{"formula": "Cd₂SeTe(110) with a Na overlayer", "xc": "r2SCAN with HSE06 band edges", "remark": "this method failed a lab check: a barrier's change between two contacts on one III–V crystal; this method failed a lab check: a barrier's change between two nitrides or other such compounds on Si or Ge", "electron barrier [eV]": 0.11, "hole barrier [eV]": 0.98}